Simulation summary

Nd3Zn11 [Immm] / DFT (r2SCAN) / lightness in the CIE L*a*b* color space 81 / colour parameter a* 2 / CIELAB b* (+ yellow, − blue) -1 / C* (CIELAB color) 2
V2NiRu [P4/mmm] / DFT (r2SCAN) / volume dependence of the magnetic moment, ∂ln m/∂ln V 9.70 / bulk modulus B 215 GPa
RbNa2LiCl4 [Cmcm] / r2SCAN+rVV10 / nearest-neighbour bond length d(Li–Cl) 2.29 Å / nearest-neighbour bond length d(Na–Cl) 2.72 Å / nearest-neighbour bond length d(Rb–Cl) 3.25 Å
Zr6TiNb [I4/mmm] / DFT (r2SCAN) / average QTAIM charge of Zr 0.19 e / average QTAIM charge of Ti 0.19 e / average QTAIM charge of Nb -1.31 e